Computed values

Within GGA-PBEsol, ScInN2 [P4/mmm] (+1.5% uniaxial strain along [001], other dimensions held) is found to have a lowest zone-centre optic mode frequency (negative when imaginary) of 148.5 cm-1.
Within rev-vdW-DF2, trigonal HfVS₄ [P3̄m1, trigonal] ((0001) biaxial strain, ε = -1.2%) (remark: doubtful) is found to have a total magnetic moment per atom of 0.17 μB per atom.
cubic Li₂PtSb [F4̄3m, cubic] was studied in GGA-PBEsol, where its atomic volume equals 15.5 Å^3/atom.
Within GGA-PBE, tetragonal cobalt chloride [I4̄2d, tetragonal] (remark: not the ground state) is found to have a mass density of 2.583 g/cm3, a mean nearest-neighbour (NN) spacing of 2.260 Å, a unit-cell edge length a of 5.807 Å, a c-axis lattice parameter of 9.899 Å and an average nearest-neighbor distance at the 4-coordinate Co site of 2.260 Å. In the lab, CoCl2 (R-3m) shows a density of 3.35 g/cm³ (298 K).
Within WC, AlTaO4 [I-4m2] (remark: doubtful: it includes the strain energy of another functional's geometry) is found to have a formation energy of -2.91 eV per atom.
Within rev-vdW-DF2, Al2PI [P-6m2] (on the lattice of Al2PBr) is found to have an electronic DOS in a window of about ±0.2 eV centered on the Fermi energy of 0.344 states/eV per atom.
Within r²SCAN, monoclinic Ba₂SrTi₃O₉ [Pm, monoclinic] is found to have an atomic volume of 12.7 Å^3/atom.
Within LDA, ε-ZrH2 [I4/mmm] is found to have a Debye temperature Θ_D from the average sound velocity of 394.9 K.